## tetragonal AuInSc2 in P4/mmm
PET-MAD-S 1.6 (machine-learned potential) results
frequency of the lowest Γ-point optical mode (negative values denote imaginary frequencies): 65.33 cm-1